Calculated properties

La2NiTiO6 (space group P4/mmm) (at 6 GPa) was studied in GGA-PBEsol, where its magnetic moment per atom equals 0.03 μB per atom.
Within RPBE, Fe₆CuSn₄ (space group R3̄m, no. 166) is found to have a magnetic moment per atom of 1.15 μB per atom.
Sr₃Ni₂O₅ (space group Immm, no. 71) (+1.2% biaxial strain in the (100) plane) was studied in vdW-DF2, where its magnetic moment per atom equals 0.11 μB per atom.
Within vdW-DF-cx, VReS₄ (space group P3̄m1, no. 164) (at 0.5 GPa) is found to have a magnetic moment per atom of 0.07 μB per atom.
Fe₃Co₁₀Pd (space group P3m1, no. 156) was studied in GGA-PBEsol, where its magnetic moment per atom equals 1.65 μB per atom.
Within r2SCAN meta-GGA, CsScV2O7 (space group Pmc21) is found to have a magnetic moment per atom of 0.00 μB per atom.
Within MS2, ZrCrN₂ (space group P4/mmm, no. 123) is found to have a magnetic moment per atom of 0.65 μB per atom.
FeCoNi₂B₄ (space group Pmm2, no. 25) (Pmm2 order with 40% unlike pairs) was studied in GGA-PBE, where its magnetic moment per atom equals 0.16 μB per atom.
GdNi₉Pb₂ (space group P4/mbm, no. 127) was studied in PBE+U, where its magnetic moment per atom equals 0.00 μB per atom.
Within rSCAN, ScBiMn₂O₆ (space group R3, no. 146) (+3.6% uniaxial strain along [0001]) is found to have a magnetic moment per atom of 0.80 μB per atom.
Within rVV10, CrTi₂HfN₄ (space group Pmmm, no. 47) is found to have a magnetic moment per atom of 0.21 μB per atom.
Within HSE06 hybrid DFT, MnSnCl₆ (space group R3, no. 146) is found to have a magnetic moment per atom of 0.62 μB per atom.
Ba₂LaMn₂O₇ (space group I4/mmm, no. 139) was studied in r2SCAN meta-GGA, where its magnetic moment per atom equals 0.58 μB per atom.
Sr₂RuO₂S₂ (space group I4/mmm, no. 139) (+1.5% biaxial strain in the (110) plane, other dimensions held) was studied in GGA-PBEsol, where its magnetic moment per atom equals 0.27 μB per atom.
ZrNbTi₂O₈ (space group C222, no. 21) (+0.8% biaxial strain in the (010) plane) was studied in DFT-LDA, where its magnetic moment per atom equals 0.00 μB per atom.
Within PBE+U, EuPt₂In₆Al (space group I4/mmm, no. 139) is found to have a magnetic moment per atom of 0.00 μB per atom.
Within PBE+U, Rb₂CaCoF₆ (space group P4/mmm, no. 123) is found to have a magnetic moment per atom of 0.00 μB per atom.
Within GGA-PBEsol, Cr2As (space group P4/nmm) (+2% biaxial strain in the (001) plane) (remark: doubtful) is found to have a magnetic moment per atom of 0.00 μB per atom.
Mn2Co4TlGa (space group R-3m) was studied in GGA-PBE, where its magnetic moment per atom equals 1.08 μB per atom.
Gd2CuO4 (space group I4/mmm) was studied in GGA-PBEsol, where its magnetic moment per atom equals 1.99 μB per atom.
Mn₂GeMoO₇ (space group Cm, no. 8) (-3% biaxial strain in the (001) plane, other dimensions held) was studied in GGA-PBEsol, where its magnetic moment per atom equals 0.91 μB per atom.
Within revPBE, BaCo₂AsPO₈ (space group R3, no. 146) is found to have a magnetic moment per atom of 0.46 μB per atom.
SrY₂CoO₅ (space group Immm, no. 71) (-2.4% biaxial strain in the (001) plane) was studied in GGA-PBEsol (remark: doubtful: the k-mesh, or the interpolation on it, may be too coarse), where its magnetic moment per atom equals 0.24 μB per atom.
Experimentally, unstrained HgCr2S4 (spinel, Fd-3m) has a saturation moment per atom of 0.757 μB (4 K). Within GGA-PBEsol, mercury chromium sulfide (space group Fd3̄m, no. 227) (-3% uniaxial strain along [110]) (remark: doubtful: the k-mesh, or the interpolation on it, may be too coarse) is found to have a magnetic moment per atom of 0.85 μB per atom.